According to the study of doping limits (r2SCAN, against HSE06's band edges), tetragonal AgCuCdSnSe4 in I-4 has a p-type doping limit above the valence-band top of 0.26 eV and a n-type doping limit below the conduction-band bottom of -0.05 eV.
At the the study of doping limits (r2SCAN, against HSE06's band edges) level, kesterite Cu2ZnSnSe4 in I-4 shows a p-type doping limit above the valence-band top of 0.10 eV and a n-type doping limit below the conduction-band bottom of 0.172 eV.
At the the study of doping limits (r2SCAN, against HSE06's band edges) level, orthorhombic YTiSbO6 in Pna2_1 shows a p-type doping limit above the valence-band top of 2.22 eV, a n-type doping limit below the conduction-band bottom of 0.80 eV and a lower doping limit of 0.80 eV.
According to the study of doping limits (r2SCAN, against HSE06's band edges), trigonal SrGeTeO6 in P312 has a p-type doping limit above the valence-band top of 1.89 eV.
According to the study of doping limits (r2SCAN, against HSE06's band edges), tetragonal CuBe2GaTe4 in I-4 has a p-type doping limit above the valence-band top of 0.05 eV, a n-type doping limit below the conduction-band bottom of 0.64 eV and a lower doping limit of 0.05 eV.
According to the study of doping limits (r2SCAN+rVV10, against HSE06's band edges), orthorhombic potassium tritelluride in Pnma has a p-type doping limit above the valence-band top of -0.51 eV.
According to the study of doping limits (r2SCAN, against HSE06's band edges), orthorhombic barium indate in Ima2 has a p-type doping limit above the valence-band top of 0.23 eV and a n-type doping limit below the conduction-band bottom of -0.32 eV.
At the the study of doping limits (r2SCAN, against HSE06's band edges) level, cubic ordered Ba0.75Sr0.25O in Pm-3m shows a p-type doping limit above the valence-band top of 0.34 eV and a n-type doping limit below the conduction-band bottom of 0.33 eV.